Computed values

r2SCAN+rVV10 gives a Se atom (in HSe; bonded to H, and to Ge of the surface) of reacted H2Se (split into HSe (on Ge) and H (on Ge)) on bare Ge(100) p(2×2) surface with tilted dimers (adsorbate coverage of 0.78 per nm²) (remark: other products may be lower) a d_Se-H of 1.47 angstrom, a bond length between adsorbate Se and surface Ge of 2.39 angstrom and a height along the surface normal, measured from the adsorbate-free slab's topmost heavy atom of 1.8 angstrom.